First-principles data

silver (#225), N in an interstitial position, under 1 bar of N2, if no compound forms | PBEsol on rescaled r2SCAN geometries (remark: the same calculation in r2SCAN missed its lab check on heats of solution) | log₁₀ solubility of N (N/host atomic ratio) at 100 °C: -43.5 | log₁₀ solubility of N (N/host atomic ratio) at 400 °C: -25.9 | log₁₀ solubility of N (N/host atomic ratio) at 800 °C: -17.7